Computed values

SrTe(100) grown on trigonal SiO₂(011̄1)
functional: r2SCAN+rVV10 with HSE06 band edges
hole barrier from SrTe into SiO₂: 3.79 eV
electron barrier from SiO₂ into SrTe: -1.87 eV

Ga₂AsP(112) [zincblende (110)] grown on K₂Se(110)
functional: r2SCAN+rVV10 with HSE06 band edges
hole barrier from Ga₂AsP into K₂Se: 1.69 eV
electron barrier from K₂Se into Ga₂AsP: 0.493 eV

RbTmS₂(101̄1) grown on PrN(100)
functional: r2SCAN+rVV10 with HSE06 band edges
remark: 4f levels left out
hole barrier from RbTmS₂ into PrN: -2.31 eV
electron barrier from PrN into RbTmS₂: 0.453 eV

PbTe(100) grown on RuTe₂(100)
functional: r2SCAN+rVV10 with HSE06 band edges
hole barrier from PbTe into RuTe₂: 0.0648 eV
electron barrier from RuTe₂ into PbTe: -0.251 eV

LiBr(110) grown on Si(110), lattice match 3
functional: r2SCAN+rVV10 with HSE06 band edges
hole barrier from LiBr into Si: -3.10 eV
electron barrier from Si into LiBr: 1.91 eV

K₂PdCl₆(111) grown on MoSe₂(0001)
functional: r2SCAN+rVV10 with HSE06 band edges
hole barrier from K₂PdCl₆ into MoSe₂: -1.62 eV
electron barrier from MoSe₂ into K₂PdCl₆: -0.885 eV

Mg₂GeO₄(110) grown on ZnFe₂O₄(110)
functional: r2SCAN+rVV10 with HSE06 band edges
hole barrier from Mg₂GeO₄ into ZnFe₂O₄: -1.70 eV
electron barrier from ZnFe₂O₄ into Mg₂GeO₄: 0.663 eV

cubic GaN(110) grown on Bi₂MoO₆(100)
functional: r2SCAN+rVV10 with HSE06 band edges
hole barrier from GaN into Bi₂MoO₆: 1.32 eV
electron barrier from Bi₂MoO₆ into GaN: 1.28 eV

ZnSe(110) grown on Al₂TiO₅(010)
functional: r2SCAN+rVV10 with HSE06 band edges
hole barrier from ZnSe into Al₂TiO₅: 2.60 eV
electron barrier from Al₂TiO₅ into ZnSe: 0.220 eV

Cu₂CdSnTe₄(101) grown on SrAl₄O₇(110)
functional: r2SCAN+rVV10 with HSE06 band edges
hole barrier from Cu₂CdSnTe₄ into SrAl₄O₇: 3.10 eV
electron barrier from SrAl₄O₇ into Cu₂CdSnTe₄: -1.98 eV

Fm-3m NaF(100) on Pbca HfO2(010)
functional: r2SCAN+rVV10 with HSE06 band edges
hole barrier from NaF into HfO₂: -2.53 eV
electron barrier from HfO₂ into NaF: 0.297 eV

Cs₂PtCl₆(111) grown on Cs₂TeCl₆(111)
functional: r2SCAN+rVV10 with HSE06 band edges
hole barrier from Cs₂PtCl₆ into Cs₂TeCl₆: -0.861 eV
electron barrier from Cs₂TeCl₆ into Cs₂PtCl₆: -0.896 eV

MoSe₂(0001) grown on BaBr₂(001)
functional: r2SCAN+rVV10 with HSE06 band edges
hole barrier from MoSe₂ into BaBr₂: 1.21 eV
electron barrier from BaBr₂ into MoSe₂: -2.59 eV

Si(110) grown on GaSb(110), lattice match 2
functional: r2SCAN+rVV10 with HSE06 band edges
hole barrier from Si into GaSb: -0.202 eV
electron barrier from GaSb into Si: 0.300 eV
measured: the interface of Si with GaSb: valence band offset = 0.05 eV (in size, (110) face, amorphous Si on GaSb(110), staggered gaps, photoemission), conduction band offset = 0.49 eV (Si's edge is the higher, (110) face, amorphous Si on GaSb(110), staggered gaps, photoemission)

Pbcn CaNb2O6(010) on I41/a CaWO4(001)
functional: r2SCAN+rVV10 with HSE06 band edges
hole barrier from CaNb₂O₆ into CaWO₄: -0.0795 eV
electron barrier from CaWO₄ into CaNb₂O₆: -0.376 eV

monoclinic Al₂O₃(100) grown on InSb(100)
functional: r2SCAN+rVV10 with HSE06 band edges
hole barrier from Al₂O₃ into InSb: -4.32 eV